r2SCAN, with independent particles predicts that BaPtSi in #198 has an imaginary part of the film's refractive index at 365 nm of 2.14 and a refractive index n of the film at 365 nm of 2.01.